Calculations on Zn at the Σ11 (113)[1-10] symmetric tilt grain boundary in bcc Mo (one impurity atom per 0.99 nm²) with r2SCAN (remark: not checked against measurements) yield a surface segregation energy from a substitutional site in bulk Mo, solute at its most stable site on either fracture surface (negative if bound) of -1.60 eV.
Calculations on a cell of 16 MgO formula units in the NaCl structure with 8 Cd substituting for Mg (single SQS, zero stress, space group P1, pseudocubic axes with a ≤ b ≤ c) with PBEsol (remark: the same calculation in r2SCAN+rVV10 missed its lab check) yield a soft-mode wavenumber along a of 132 cm⁻¹, a frequency of the soft mode polarized along b of 96 cm⁻¹ and a soft TO mode frequency for E ∥ c of 96 cm⁻¹.
With r2SCAN, we obtain for interstitial oxygen in amorphous InGaZnO4 quenched at 270 K/ps (at a site where it rests at charge 0 as a peroxide ion, with O bonded to Zn at 2.01 Å, Zn at 2.05 Å, In at 2.34 Å, and O bonded to Zn at 2.06 Å, Ga at 2.14 Å, Fermi level at the conduction band minimum, against ½O2) (remark: a learned potential made the glass; not checked against measurements, and a related check on crystals missed; one site in one model) an E_f (q = -2) of -0.93 eV.
With HSE06 on r2SCAN geometries, we obtain for an H atom (neighbours In at 1.75 Å (which has 4 O), In at 2.29 Å (5 O); nearest O at 2.56 and 2.57 Å) at an O vacancy holding one H (charge -1; as H on metal; the missing O was bonded to 2 In and 1 Ga; nearest metals Zn at 1.6 Å, Ga at 1.7 Å, In at 2.3 Å, In at 2.5 Å and In at 3.7 Å) in amorphous multicomponent oxide with In, Ga and Zn cations in a mole ratio of 1:2:1 (remark: such values missed their lab check, which had only other elements; a learned potential made the glass; metals trap two of the electrons, and in HSE06 such forms are almost never as stable as charge +1) a ²H NMR quadrupolar coupling parameter C_Q of 0.054 MHz and an asymmetry η_Q of the quadrupole coupling tensor of 0.28.
With RPBE//rev-vdW-DF2, we obtain for the reaction Ru(CH2CHCHCH2)(PhEt)* + O* → Ru(CH2CHCHCH2)* + cyclo[C(CH2CH3)(O)CHCHCHCHCH]* on Ru(0001) (PhEt: ethylbenzene) (remark: a bond is so stretched that an adsorbate may be little more than its pieces; the saddle is only one stage's, and another may be higher; a lower path, on which other bonds change too, may exist; the barrier may be far too high, as the path may not begin at the reactant's lowest pose; the path may not begin at the reactant's pose; DFT didn't follow the whole path) an E_act vs. separately adsorbed reactants of 1.96 eV.
Calculations on C on Al's site next to Ge on Al's site in alpha-Al2O3 (space group R-3c) (charge -1, spin 1/2, about C3 symmetry, nucleus: Al with 6 O at 1.84 to 1.98 Å, 3.1 Å from the atom with the most spin, mean of 3 alike) with DD-PBE0 on HSE06 geometries (remark: this charge is never the stable one) yield a ²⁷Al C_Q of 3.95 MHz and a N↑ − N↓ in the atom's Voronoi cell of 0.001 electrons.
With r2SCAN on HSE06 geometries, we obtain for scandium replacing gallium adjacent to an interstitial fluorine atom (Sc_Ga–F_i) in wurtzite GaN (q = 0, S = 1/2, approximate Cs symmetry) (remark: this charge is never the stable one) a sum of F atomic spin populations of 0.08 electrons, a sum of Ga atomic spin populations of -0.01 electrons, a sum of N atomic spin populations of 0.94 electrons and a sum of Sc atomic spin populations of 0.00 electrons.
Calculations on an interstitial Co atom in a-SiOₓ (x = 1.75) (in the 0 charge state, mean over the most stable site of each cell) with r2SCAN (remark: the glass is a bond-switching model) yield a total magnetization of 1 μB.
Calculations on an O atom (bonded to 2 Ga and 1 Zn; 2.73 Å from the defect) at an O vacancy holding two H (charge +2; as one H on metal and a hydroxyl; the missing O was bonded to 3 Ga; nearest metals Ga at 1.8 Å, Ga at 1.8 Å, Ga at 2.5 Å, Ga at 3.3 Å and Ga at 3.4 Å) in amorphous Ga-Zn oxide (Ga:Zn = 5:1) with LAK on r2SCAN geometries (remark: such values missed their lab check; a learned potential made the glass) yield a C_Q(¹⁷O) of 5.32 MHz.
Calculations on a bilayer of GaSe-type In2SSe (S-In-In-Se from the bottom) in AbbA BaaB stacking (atomic planes listed from the bottom, A/B/C for anions and a/b/c for cations) with rev-vdW-DF2 with spin-orbit coupling (remark: not checked against measurements) yield an energy of the top of the valence band measured from the vacuum level on the upper side, at 0.19 of the distance from Γ to K of -5.861 eV, a proportion of the valence-band-edge state localised in layer 1 from the bottom of 60 %, a proportion of the valence-band-edge state localised in layer 2 from the bottom of 40 %, a vacuum-aligned CBM at the Gamma point (top-side vacuum reference) of -4.782 eV, a layer-projected weight of the conduction band minimum (CBM) on layer 1 from the bottom of 37 % and a layer-projected weight of the conduction band minimum (CBM) on layer 2 from the bottom of 63 %.
Calculations on a stepped Rh(100) surface with a single Mg adatom at a close-packed step with PBEsol (remark: the same calculation in r2SCAN+rVV10 missed its lab check on metal adatoms) yield a step-foot adsorption energy, E_ads = E(slab+atom) − E(slab) − E(atom) of -3.615 eV.
With one-shot HSE06 on r2SCAN+rVV10 orbitals and geometries, we obtain for a free-standing (001) film of 6 cation layers cut from polar orthorhombic (Pca21) ZrO2 (polar axis c, 1×2 cell, with 2 × (OH⁻ added on the positive face and H⁺ added on the negative face), doped with 1 Ta for Zr and 1 N for O per 53 Å² cell, dopants in the outermost cation layer at the polarization's negative face) (remark: the same calculation in r2SCAN+rVV10 missed its lab check) an E_seg relative to the middle of the film (negative means favorable) of -0.979 eV per Ta.
With PBEsol, we obtain for the band of the bend of SiH bonded to Ge and two Si (2 modes per cell) at the reacting site after the step GeH4(g) → GeH3* + H* (at two bonded surface atoms (bare Ge and bare Ge)) on otherwise H-covered Si(110) (1.3 nm² cell) (remark: not checked against measurements; the product may have lower forms) an infrared intensity per cell for polarization perpendicular to the surface of 1.1 km/mol.
With r2SCAN on r2SCAN+rVV10 geometries, we obtain for a C atom (bonded to 3 H and C) of intact adsorbed acetic acid on bare Pt(111) (coverage 0.94 per nm²) (remark: the hole is probably overscreened in this small cell; a charge-transfer final state, so the main line may lie higher) a Q_Bader of C (final state, incl. core-hole charge) of -1.11 e and an adsorbate Bader electron gain in the core-hole state (overstates charge transfer) of 0.40.
With r2SCAN, we obtain for cubic ZnSe (space group #216) (sheared along [11-2] on (111), cell otherwise free to relax) a bond distance r_Zn–Se (bond with the largest elongation, shear strain 0%) of 2.454 Å, a bond distance r_Zn–Se (bond with the largest elongation, shear strain 1.4%) of 2.454 Å, a bond distance r_Zn–Se (bond with the largest elongation, shear strain 3.5%) of 2.456 Å, a bond distance r_Zn–Se (bond with the largest elongation, shear strain 7%) of 2.458 Å, a bond distance r_Zn–Se (bond with the largest elongation, shear strain 10.5%) of 2.462 Å and a bond distance r_Zn–Se (bond with the largest elongation, shear strain 14%) of 2.468 Å.
Calculations on In on Bi's site in rhombohedral Bi2Se3 (space group R-3m) with DD-RSH-CAM yield a shortest In–Se bond length, q = 0 of 2.73 Å and an indium displacement from the lattice site in the 0 charge state of 0.09 Å.